First-principles data

compound	symmetry	functional	valence spin splitting [meV]	valence spin splitting coefficient α [eV Å]	conduction spin splitting [meV]	conduction spin splitting coefficient α [eV Å]
Li3PaO4	I4/mmm	r²SCAN + spin-orbit coupling	0.00	0.00	0.00	0.00
Ca4SbBr5	C2/m	r²SCAN + spin-orbit coupling	0.00	0.00	0.00	0.00